Computed values

Crystal  Space group  Method  Remark  Result
La2GaAl2Ge  P-6m2  SevenNet-0 (machine-learned potential)  -  C44 22.96 GPa; Poisson's ratio (Hill) 0.350; longitudinal acoustic velocity (polycrystalline average) 4.142 km/s; polycrystalline transverse sound velocity 1.988 km/s; Debye temperature from elastic constants 230.1 K
BaYSe2F  P4/mmm  PET-MAD-S 1.6 (machine-learned potential)  -  C44 18.49 GPa; Poisson's ratio (Hill) 0.266; longitudinal acoustic velocity (polycrystalline average) 4.541 km/s; polycrystalline transverse sound velocity 2.566 km/s; Debye temperature from elastic constants 282.0 K
TiAsPS6  R3  PET-OMAD-S+D3(BJ) (machine-learned potential)  -  C44 17.82 GPa; Γ-point frequency of the computational cell's topmost phonon branch 556.3 cm⁻¹; mixing energy relative to TiP<sub>2</sub>S<sub>6</sub> and TiAs<sub>2</sub>S<sub>6</sub> in the R3 structure 3.435 meV atom⁻¹; Poisson's ratio (Hill) 0.125
PdAgC2  R-3m  MACE-MPA-0 (machine-learned potential)  doubtful: it relaxed to a cell whose proportions differ from the given one's by over 8%  C44 20.43 GPa; Poisson's ratio (Hill) 0.408; longitudinal acoustic velocity (polycrystalline average) 4.068 km/s; polycrystalline transverse sound velocity 1.605 km/s; Debye temperature from elastic constants 226.4 K
Zr4C2TeSe  P-6m2  MACE-MPA-0 (machine-learned potential)  -  C44 96.67 GPa; Poisson's ratio (Hill) 0.258; longitudinal acoustic velocity (polycrystalline average) 6.112 km/s; polycrystalline transverse sound velocity 3.489 km/s; Debye temperature from elastic constants 445.7 K
Cs<sub>3</sub>Ag<sub>2</sub>I (cesium silver iodide)  No. 123  SevenNet-l3i5 (machine-learned potential)  -  C44 2.76 GPa; Poisson's ratio (Hill) 0.337; longitudinal acoustic velocity (polycrystalline average) 1.925 km/s; polycrystalline transverse sound velocity 0.955 km/s; Debye temperature from elastic constants 88.42 K
K<sub>2</sub>FeGeTe<sub>4</sub>  No. 121  SevenNet-l3i5+D3(BJ) (machine-learned potential)  -  C44 9.30 GPa; Poisson's ratio (Hill) 0.295; longitudinal acoustic velocity (polycrystalline average) 2.643 km/s; polycrystalline transverse sound velocity 1.424 km/s; Debye temperature from elastic constants 151.2 K
MgCdSnS3  P3m1  PET-OMat-S (machine-learned potential)  -  C44 29.91 GPa; Poisson's ratio (Hill) 0.301; longitudinal acoustic velocity (polycrystalline average) 4.751 km/s; polycrystalline transverse sound velocity 2.536 km/s; Debye temperature from elastic constants 304.2 K